PbGeH8 (space group Amm2) by rev-vdW-DF2 => density ρ 4.583 g/cm³, average nearest-neighbor distance ⟨d_NN⟩ 1.113 Å, a-axis length 4.516 Å, b-axis length 4.112 Å, unit-cell parameter c 11.24 Å, d_avg (Ge site to first-shell neighbours) 2.454 Å
NiSi2 (space group Fm-3m), at 8 GPa by GGA-PBE => a-axis length 5.356 Å, density ρ 4.967 g/cm³, average nearest-neighbor distance ⟨d_NN⟩ 2.319 Å, shortest Ni–neighbor distance in the first coordination shell 2.319 Å, largest Ni–ligand distance in the first coordination shell 2.319 Å, ΔV/V_0 -4.736 % [experiment: NiSi2 (C1 (CaF2 type), Fm-3m) at ambient pressure: density 4.84 g/cm³; NiSi2 (C1, Fm-3m) at ambient pressure: a = 5.4 Å]